1. HfZnN2(11-20) surface (space group R-3m), 13.2 Å film: r2SCAN electron affinity 2.7 eV
2. NbAgRb2S4(010) surface (space group Fddd), 16.9 Å film: r2SCAN electron affinity 3.2 eV
3. Zn3Hg2Te5(010) surface (space group Cm), 4.4 Å film: PBEsol electron affinity 3.4 eV
4. LiCaBi (space group Pnma), (100) surface, 3.8 Å film: HSE12s electron affinity 1.9 eV